Simulation summary

Compound  Space group  Functional  DOS within ~0.2 eV of EF [states/eV per atom]
MgYLu2O  P4/mmm  MS-PBEl  0.544
Ba2Cu3P  Pmm2  LDA  0.423